Computed values

* amorphous Si2N2O surface with 1.7 NH2/nm², 3.4 OH/nm² and 3.4 NH/nm², etch step (*NH)(*O)Si(OH)2 + H2O(g) → (*O)Si(OH)3 + *NH2 (H2O breaking the Si-N back bond, with a neighbouring group of the surface as the proton's relay; once the site has reacted with 1 H2O), at the Si that starts bonded to O at 1.62, O at 1.63, O at 1.66 and N at 1.71 Å, whose 1.71 Å bond breaks, 1.18 nm² cell: HSE06-D3(BJ)//r2SCAN+rVV10 (remark: one patch of a glass that a learned potential made; one site of one small amorphous model; the surface is metastable, as it has a lower form) calculated gap of the thin slab with its surface states (before the step) 5.05 eV, highest occupied level of the slab (before the step, relative to vacuum) -5.99 eV, lowest unoccupied level of the slab (before the step, relative to vacuum) -0.93 eV
* Ge(100)-(2×1):H with one H per dimer atom, etch step (*Ge)2(*GeH)GeCl + H2O(g) → (*Ge)2GeCl(OH) + *GeH2 (H2O breaking the Ge-Ge dimer bond), 1.28 nm² cell: r2SCAN+rVV10 (remark: its k-points omit Γ, so the gap may be too wide) calculated gap of the thin slab with its surface states (before the step) 1.39 eV, calculated gap of the thin slab with its surface states (at the transition state) 1.36 eV, calculated gap of the thin slab with its surface states (with the products adsorbed) 1.48 eV
* low quartz SiO2(10-10) with 7.6 vicinal silanols per square nanometre, etch step (*O)SiF3 + H2O(g) → *OH + SiF3(OH)(g) (H2O breaking the last Si-O back bond; once the site has reacted with 2 HF), 1.31 nm² cell: HSE06-D3(BJ)//r2SCAN+rVV10 calculated gap of the thin slab with its surface states (before the step) 7.29 eV, highest occupied level of the slab (before the step, relative to vacuum) -9.28 eV, lowest unoccupied level of the slab (before the step, relative to vacuum) -2.00 eV, calculated gap of the thin slab with its surface states (at the transition state) 7.17 eV, calculated gap of the thin slab with its surface states (after the step, with any gaseous product gone) 7.42 eV, highest occupied level of the slab (after the step, with any gaseous product gone, relative to vacuum) -9.48 eV
* β-Si3N4(0001) with 6.0 NH2 and 6.0 NH per nm², reaction N-H* + N-Mg(C5H5)* → (N)2Mg* + CpH (later ligand exchange; following N-H* + MgCp2 → N-Mg(C5H5)* + CpH; the grafted Mg is bonded to one N and two NH2 of the surface), 1.50 nm² cell: HSE06-D3(BJ)//r2SCAN+rVV10 calculated gap of the thin slab with its surface states (before the step) 4.27 eV, highest occupied level of the slab (before the step, relative to vacuum) -5.45 eV, lowest unoccupied level of the slab (before the step, relative to vacuum) -1.18 eV, calculated gap of the thin slab with its surface states (at the transition state) 3.70 eV, calculated gap of the thin slab with its surface states (after the step, with any gaseous product gone) 3.63 eV, highest occupied level of the slab (after the step, with any gaseous product gone, relative to vacuum) -4.53 eV
* clean (110) AlAs, reaction Zn(C2H5)2(g) → ZnC2H5* + C2H5* (dissociative adsorption; ZnC2H5 goes to the As atom and C2H5 to the Al atom) at two bonded surface atoms (bare Al and bare As), 1.36 nm² cell: HSE06-D3(BJ)//r2SCAN+rVV10 (remark: its k-points omit Γ, so the gap may be too wide) calculated gap of the thin slab with its surface states (before the step) 2.20 eV, highest occupied level of the slab (before the step, relative to vacuum) -6.00 eV, lowest unoccupied level of the slab (before the step, relative to vacuum) -3.80 eV, calculated gap of the thin slab with its surface states (with the products adsorbed) 2.23 eV
* Si(100)-(2×1):H with one H per dimer atom, etch step (*Si)2(*SiH)Si• + IF5(g) → (*Si)2(*SiH)SiF + IF4(g) (the dangling bond taking F from IF5), 1.18 nm² cell: HSE06-D3(BJ)//r2SCAN+rVV10 (remark: its k-points omit Γ, so the gap may be too wide) calculated gap of the thin slab with its surface states (before the step) 1.47 eV, highest occupied level of the slab (before the step, relative to vacuum) -5.29 eV, lowest unoccupied level of the slab (before the step, relative to vacuum) -3.82 eV, calculated gap of the thin slab with its surface states (at the transition state) 1.06 eV
* Cl-terminated Si0.5Ge0.5(100)-(2×1) with one Cl per dimer atom, etch step (*Si)GeCl3 → *SiCl + GeCl2(g) (GeCl2 leaving; once the site has reacted with 2 HCl), at the Ge that starts bonded to Cl at 2.15, Cl at 2.15, Cl at 2.15 and Si at 2.43 Å, whose 2.15 Å bond breaks, whose 2.43 Å bond breaks, 1.22 nm² cell: HSE06-D3(BJ)//r2SCAN+rVV10 (remark: includes the strain of a crowded layer; its k-points omit Γ, so the gap may be too wide; one random arrangement of the alloy) calculated gap of the thin slab with its surface states (before the step) 2.00 eV, highest occupied level of the slab (before the step, relative to vacuum) -6.61 eV, lowest unoccupied level of the slab (before the step, relative to vacuum) -4.61 eV, calculated gap of the thin slab with its surface states (at the transition state) 1.81 eV
* otherwise clean GaP(110), reaction H* + H* → H2(g) (recombinative desorption) at two top atoms that face each other across a trough (Ga-H and P-H), 1.25 nm² cell: HSE06-D3(BJ)//r2SCAN+rVV10 (remark: its k-points omit Γ, so the gap may be too wide) calculated gap of the thin slab with its surface states (before the step) 2.26 eV, highest occupied level of the slab (before the step, relative to vacuum) -5.91 eV, lowest unoccupied level of the slab (before the step, relative to vacuum) -3.64 eV, calculated gap of the thin slab with its surface states (at the transition state) 2.27 eV, calculated gap of the thin slab with its surface states (after the step, with any gaseous product gone) 2.34 eV, highest occupied level of the slab (after the step, with any gaseous product gone, relative to vacuum) -6.04 eV
* fluorine-terminated rutile GeO2(110), terminal F 5.6 nm⁻², bridging F 5.6 nm⁻², etch step *GeF + HCl(g) → *GeF-Cl + H (on 1 O) (HCl splitting its H-Cl bond), 1.07 nm² cell: r2SCAN+rVV10 (remark: other bonds change too; sensitive to the slab's thickness) calculated gap of the thin slab with its surface states (at the transition state) 2.60 eV
* bare anatase TiO2(101), reaction Ti(NMe2)3* → Ti(NMe2)2* + NMe2* (further dissociation; following Ti(NMe2)4 → Ti(NMe2)3* + NMe2*; the grafted Ti is bonded to three O of the surface), 1.16 nm² cell: HSE06-D3(BJ)//r2SCAN+rVV10 calculated gap of the thin slab with its surface states (before the step) 2.28 eV, highest occupied level of the slab (before the step, relative to vacuum) -5.46 eV, lowest unoccupied level of the slab (before the step, relative to vacuum) -3.18 eV, calculated gap of the thin slab with its surface states (at the transition state) 2.26 eV, calculated gap of the thin slab with its surface states (with the products adsorbed) 2.32 eV
* clean (110) InP, reaction Zn(C2H5)2(g) → ZnC2H5* + C2H5* (dissociative adsorption; ZnC2H5 goes to the P atom and C2H5 to the In atom) at two bonded surface atoms (bare In and bare P), 1.47 nm² cell: HSE06-D3(BJ)//r2SCAN+rVV10 (remark: its k-points omit Γ, so the gap may be too wide) calculated gap of the thin slab with its surface states (before the step) 2.37 eV, highest occupied level of the slab (before the step, relative to vacuum) -5.83 eV, lowest unoccupied level of the slab (before the step, relative to vacuum) -3.46 eV, calculated gap of the thin slab with its surface states (at the transition state) 2.37 eV, calculated gap of the thin slab with its surface states (with the products adsorbed) 2.41 eV
* hydroxylated β-Ga2O3(010) with 5.8 terminal OH nm⁻² plus 5.8 bridging OH nm⁻², reaction O-H* + SiH3(NiPr2) → O-SiH3* + HNiPr2 (first ligand exchange), 1.37 nm² cell: HSE06-D3(BJ)//r2SCAN+rVV10 calculated gap of the thin slab with its surface states (before the step) 4.62 eV, highest occupied level of the slab (before the step, relative to vacuum) -7.79 eV, lowest unoccupied level of the slab (before the step, relative to vacuum) -3.17 eV
* hydroxylated monoclinic HfO2(-111) surface bearing 2.3 terminal OH and 2.3 bridging OH per nm², reaction O-H* + InCl3 → O-InCl2* + HCl (first ligand exchange), 1.31 nm² cell: r2SCAN+rVV10 calculated gap of the thin slab with its surface states (before the step) 4.84 eV, calculated gap of the thin slab with its surface states (after the step, with any gaseous product gone) 3.88 eV
* H-terminated 4H-SiC(0001), reaction Cl(g) + H* → HCl(g) (abstraction by a radical) at a surface Si atom, 0.98 nm² cell: HSE06-D3(BJ)//r2SCAN+rVV10 (remark: its k-points omit Γ, so the gap may be too wide) calculated gap of the thin slab with its surface states (before the step) 3.75 eV, highest occupied level of the slab (before the step, relative to vacuum) -6.55 eV, lowest unoccupied level of the slab (before the step, relative to vacuum) -2.79 eV, calculated gap of the thin slab with its surface states (after the step, with any gaseous product gone) 2.21 eV, highest occupied level of the slab (after the step, with any gaseous product gone, relative to vacuum) -5.59 eV, lowest unoccupied level of the slab (after the step, with any gaseous product gone, relative to vacuum) -3.38 eV
* otherwise H-covered AlN(0001) surface, reaction H2O(g) + C2H5* → OH* + C2H6(g) (exchange with a surface group; the molecule's H atom bonds to the surface group's C atom, and the rest of the molecule stays on the surface) at a surface Al atom, H on three top atoms in four, a neighbouring Al bears H, 1.00 nm² cell: HSE06-D3(BJ)//r2SCAN+rVV10 (remark: its k-points omit Γ, so the gap may be too wide; the surface rearranged as it relaxed) calculated gap of the thin slab with its surface states (before the step) 4.79 eV, highest occupied level of the slab (before the step, relative to vacuum) -7.87 eV, lowest unoccupied level of the slab (before the step, relative to vacuum) -3.08 eV, calculated gap of the thin slab with its surface states (at the transition state) 5.07 eV, calculated gap of the thin slab with its surface states (after the step, with any gaseous product gone) 4.97 eV, highest occupied level of the slab (after the step, with any gaseous product gone, relative to vacuum) -8.20 eV
* bare bixbyite In2O3(111), etch step *InF2 + HF(g) → *InF2-F + H (on 1 O), where F is shared with In and In (HF splitting its H-F bond; once the site has reacted with 2 HF), 1.78 nm² cell: HSE06-D3(BJ)//r2SCAN+rVV10 calculated gap of the thin slab with its surface states (before the step) 2.40 eV, highest occupied level of the slab (before the step, relative to vacuum) -7.38 eV, lowest unoccupied level of the slab (before the step, relative to vacuum) -4.98 eV, calculated gap of the thin slab with its surface states (with the products adsorbed) 2.40 eV
* monolayer MoS2 with a top-layer S vacancy fraction of 1/16, etch step O2(g) → O (on 1 Mo and 1 S) + O (on 3 Mo) (O2 breaking its O-O bond), 1.40 nm² cell: r2SCAN+rVV10 (remark: its k-points omit Γ, so the gap may be too wide) calculated gap of the thin slab with its surface states (before the step) 1.22 eV, calculated gap of the thin slab with its surface states (at the transition state) 0.98 eV, calculated gap of the thin slab with its surface states (with the products adsorbed) 1.70 eV
* bare GaN(10-10), reaction InMe3 → InMe2* + Me* (dissociative adsorption), 0.99 nm² cell: HSE06-D3(BJ)//r2SCAN+rVV10 calculated gap of the thin slab with its surface states (before the step) 2.82 eV, highest occupied level of the slab (before the step, relative to vacuum) -6.30 eV, lowest unoccupied level of the slab (before the step, relative to vacuum) -3.49 eV, calculated gap of the thin slab with its surface states (with the products adsorbed) 2.85 eV
* unpassivated GaAs(110) surface, etch step ClF3(g) → ClF (on 1 As) + 2 F (each on 1 Ga) (ClF3 breaking its Cl-F bond), 1.35 nm² cell: HSE06-D3(BJ)//r2SCAN+rVV10 (remark: a lower product lies off this path; its k-points omit Γ, so the gap may be too wide) calculated gap of the thin slab with its surface states (with the products adsorbed) 0.80 eV
* hydroxylated monoclinic ZrO2(-111), with 4.5 bridging OH per nm², reaction O-H* + Zr(OMe)4 → O-Zr(OMe)3* + MeOH (first ligand exchange), 1.33 nm² cell: r2SCAN+rVV10 calculated gap of the thin slab with its surface states (before the step) 4.43 eV, calculated gap of the thin slab with its surface states (at the transition state) 4.42 eV, calculated gap of the thin slab with its surface states (after the step, with any gaseous product gone) 4.44 eV
* (001)-oriented silicon strained −3.0% in plane, with its 2×1 surface capped by hydrogen, neutral Al atom on Si's site, 2.22 nm² cell: HSE06-D3(BJ)//r2SCAN+rVV10 (remark: its k-points omit Γ, so the gap may be too wide) calculated gap of the thin slab with its surface states (with Al in the top atomic layer, without that site's H) 1.53 eV, highest occupied level of the slab (with Al in the top atomic layer, without that site's H, relative to vacuum) -5.02 eV, lowest unoccupied level of the slab (with Al in the top atomic layer, without that site's H, relative to vacuum) -3.50 eV
* bare bixbyite Y2O3(111) slab, etch step *OH + *OH → *O + H2O(g) (H2O forming from OH and a neighbouring OH; once the site has reacted with 2 HCl), 1.94 nm² cell: HSE06-D3(BJ)//r2SCAN+rVV10 (remark: the saddle may be that of another motion) calculated gap of the thin slab with its surface states (at the transition state) 4.36 eV
* clean α-Al2O3(1-102) surface, etch step (*Cl)2(*O)2AlCl → the surface without it + AlCl3(g) (AlCl3 leaving; once the site has reacted with 3 HCl), 1.22 nm² cell: HSE06-D3(BJ)//r2SCAN+rVV10 (remark: other bonds change too) calculated gap of the thin slab with its surface states (after the step, with any gaseous product gone) 5.69 eV, highest occupied level of the slab (after the step, with any gaseous product gone, relative to vacuum) -7.09 eV, lowest unoccupied level of the slab (after the step, with any gaseous product gone, relative to vacuum) -1.40 eV
* OH-covered a-InGaZnO4 with 6.9 OH sites per nm², reaction O-H* + SnCl4 → O-SnCl3* + HCl (first ligand exchange), 1.16 nm² cell: HSE06-D3(BJ)//r2SCAN+rVV10 (remark: one patch of a glass that a learned potential made) calculated gap of the thin slab with its surface states (before the step) 3.01 eV, highest occupied level of the slab (before the step, relative to vacuum) -6.69 eV, lowest unoccupied level of the slab (before the step, relative to vacuum) -3.68 eV